1. elementary step NH3* + F* ⟶ NH2* + HF* on Al-terminated γ-phase TiAl(110): RPBE//rev-vdW-DF2 (remark: not checked against measurements) reaction energy at infinite separation of the adsorbed species 1.01 eV
2. dissociation of adsorbed CH3C(O)CC(CH3)O into adsorbed CH3C(C)O and adsorbed CH3CO on the Ru/Si-terminated (110) surface of CsCl-type RuSi: RPBE//rev-vdW-DF2 (remark: not checked against measurements) reaction energy at infinite separation of the adsorbed species 0.81 eV
3. methylated amorphous SiO2 (a model of SiOCH), with 2.8 Si-CH3 and 1.4 OH per nm², reaction O-H* + Ru(EtCp)(dmpd) → O-Ru(EtCp)* + Hdmpd (Ru(EtCp)(dmpd) = (2,4-dimethylpentadienyl)(ethylcyclopentadienyl)ruthenium), 1.45 nm² cell: rev-vdW-DF2//r²SCAN+rVV10 (remark: not checked against measurements; one patch of a glass that a learned potential made; the slab may have a lower form) ΔE, separated reactants → adsorbed products -0.53 eV, ΔE, separated reactants → separated products 1.18 eV, byproduct desorption energy, E_des 1.71 eV
4. loss of a C atom from CCHC* to the Rh(111) surface, leaving CHC* + C*: optB88-vdW//rev-vdW-DF2 (remark: not checked against measurements) reaction energy at infinite separation of the adsorbed species 0.04 eV
5. elementary step CH3OH* + F* → CH3O* + HF* on Mo(111): r²SCAN+rVV10//rev-vdW-DF2 (remark: not checked against measurements) reaction energy at infinite separation of the adsorbed species 0.34 eV
6. a-HfO2 with a surface OH coverage of 6.7 per nm², reaction [C6H5S]* + HfCp(NMe2)3 → NMe2* + [C6H5S]Hf(C5H5)(NMe2)2 (HfCp(NMe2)3 = (cyclopentadienyl)tris(dimethylamido)hafnium) at a full inhibitor layer of benzenethiol (bound by PhSH + OH* → C6H5S* + H2O; 4.2 per nm²), A = 1.19 nm² per cell: r²SCAN+rVV10 (remark: not checked against measurements; one patch of a glass that a learned potential made) ΔE, separated reactants → adsorbed products -0.70 eV, ΔE, separated reactants → separated products 0.09 eV
7. SiBr3I_ads → SiBr3_ads + I_ads on silicon-terminated Mo3Si(110): r²SCAN+rVV10//rev-vdW-DF2 (remark: not checked against measurements) reaction energy at infinite separation of the adsorbed species -1.56 eV
8. the reaction SiH2OC(CH3)(CHC(CH3)(O))* → SiHOC(CH3)(CHC(CH3)(O))* + H* on Ru(0001): r²SCAN+rVV10//rev-vdW-DF2 (remark: not checked against measurements) reaction energy at infinite separation of the adsorbed species -0.07 eV
9. Pt(111) (clean surface), reaction Hacac → acac* + H* (by O-H scission; Hacac = acetylacetone (enol)), A = 1.07 nm² per cell: optB88-vdW//r²SCAN+rVV10 (remark: not checked against measurements; its electronic state is in doubt) ΔE, separated reactants → adsorbed products -0.68 eV
10. bare C54-TiSi2(001) slab, reaction Ru(acac)2(CO)2 → Ru(acac)(CO)2* + acac* (with further changes of bonds; Ru(acac)2(CO)2 = bis(acetylacetonato)dicarbonylruthenium), A = 1.57 nm² per cell: r²SCAN+rVV10 (remark: not checked against measurements; other bonds change too; the slab has a lower form) ΔE, separated reactants → adsorbed products -4.38 eV
11. SiBrCl* dissociation to SiCl* + Br* over Si-terminated HfSi(210) (lattice constants b < c < a): optB88-vdW//rev-vdW-DF2 (remark: not checked against measurements) reaction energy at infinite separation of the adsorbed species -0.29 eV
12. amorphous MoO3 with 4.1 OH per nm² (a model of molybdenum's native oxide), reaction AcOH → OAc* + H* (by O-H scission; AcOH = acetic acid), 1.46 nm² cell: optB88-vdW//r²SCAN+rVV10 (remark: not checked against measurements; one patch of a glass that a learned potential made) ΔE, separated reactants → adsorbed products -0.58 eV
13. the reaction Mo(NH2)* → Mo(NH)* + H* on Mo/N-terminated β-Mo2N(001): RPBE//rev-vdW-DF2 (remark: this method puts whole depositions too far uphill; the program warned about an electronic state) reaction energy at infinite separation of the adsorbed species 0.12 eV
14. elementary step SiBrCl2* → SiBrCl* + Cl* on Si-terminated MoSi2(10-11) (hexagonal phase): RPBE//rev-vdW-DF2 (remark: not checked against measurements) reaction energy at infinite separation of the adsorbed species -0.56 eV
15. clean Si(001)-2×1, reaction Sb (adatom) + Si (top layer) → Sb (top layer) + Si (adatom) (an adatom's exchange into the top layer), 2.36 nm² cell: r²SCAN+rVV10 (remark: not checked against measurements; a bare dimer is flat rather than buckled in some state; other bonds change too) reaction energy, E(products) − E(reactants) 0.19 eV
16. amorphous Si3N4 film surface with NH2 and NH site densities of 4.3 and 4.3 nm⁻², respectively, reaction [C6H4N3]* + MoCl5 → Cl* + [C6H4N3]MoCl4 at a full inhibitor layer of benzotriazole (bound by benzotriazole + NH2* → C6H4N3* + NH3; 3.4 per nm²), A = 1.16 nm² per cell: HSE06-D3(BJ)//r²SCAN+rVV10 (remark: not checked against measurements; its edge-sharing tetrahedra may be unusually reactive; one patch of a glass that a learned potential made; the slab has a lower form) ΔE, separated reactants → adsorbed products -0.35 eV, ΔE, separated reactants → separated products 0.56 eV
17. SiI3OC(CH3)(CHC(CH3)(O))* → SiI2OC(CH3)(CHC(CH3)(O))* + I* on the Si-terminated (011) surface of MnP-type RhSi (b < a < c): r²SCAN+rVV10//rev-vdW-DF2 (remark: not checked against measurements; a lower, chelated state may have been missed) reaction energy at infinite separation of the adsorbed species -1.82 eV
18. Al(CH3CH(CH2)CH3)Cl2* → Al(CH3CH(CH2)CH3)Cl* + Cl* on the Al-terminated Al3Ta(110) surface: RPBE//rev-vdW-DF2 (remark: this method puts whole depositions too far uphill) reaction energy at infinite separation of the adsorbed species 0.29 eV
19. elementary step SiF* + H* → HF* + Si* on CoSi2(111) with Si termination: RPBE//rev-vdW-DF2 (remark: not checked against measurements) reaction energy at infinite separation of the adsorbed species 1.52 eV
20. organosilicate glass (SiCOH) with two methyl groups to three Si (modelled as Si27C18O45H54), reaction Si-CH3 + H2 → Si-H + CH4 of one molecule with one Si-CH3 bond, at one 1.83 Å bond picked for a low transition state, with the attacked Si bonded to 3 O and 1 C, and the leaving C to 3 H and 1 Si at angles of 110°, 111° and 113° to the bond: r²SCAN on r²SCAN+rVV10 geometries (remark: the same calculation in r2SCAN+rVV10 missed its lab check on reaction energies; the glass is a bond-switching model) energy change on reaction (starting from the free gas and the empty glass, by-product lost to the gas phase, negative if energetically favoured) -0.21 eV
21. W(110) (clean surface), reaction MoCl5 → MoCl4* + Cl* at a full inhibitor layer of acetic acid (bound by AcOH → C2H3O2* + ½ H2; 7.4 per nm²), less one molecule per cell,, A = 1.48 nm² per cell: optB88-vdW//r²SCAN+rVV10 (remark: not checked against measurements; a product has no bond to the surface, and might desorb; the inhibitors move aside, over an unknown barrier) ΔE, separated reactants → adsorbed products -1.54 eV
22. bond-breaking step Al(CH3CH(CH2)CH3)F2_ads → Al(CH3CH(CH2)CH3)F_ads + F_ads on the Al/Ir-terminated IrAl(110) slab: rev-vdW-DF2 (remark: this method puts whole depositions too far uphill) reaction energy at infinite separation of the adsorbed species 0.73 eV
23. dissociation of adsorbed N(CH3)3 into adsorbed CH3N(CH2)CH3 and H on Ni(111): rev-vdW-DF2 (remark: not checked against measurements) reaction energy at infinite separation of the adsorbed species -0.05 eV
24. a-Al2O3 with a surface OH coverage of 7.2 per nm², reaction O-[C3H9Si]* + MoO2Cl2 → O-MoOCl2(O[C3H9Si])* at a full inhibitor layer of (dimethylamino)trimethylsilane (bound by SiMe3(NMe2) + H* → SiC3H9* + C2H7N; 2.7 per nm²), less one molecule per cell,, A = 1.11 nm² per cell: ωB97M-V//r²SCAN+rVV10 (remark: not checked against measurements; one patch of a glass that a learned potential made; the slab has a lower form) ΔE, separated reactants → adsorbed products -1.32 eV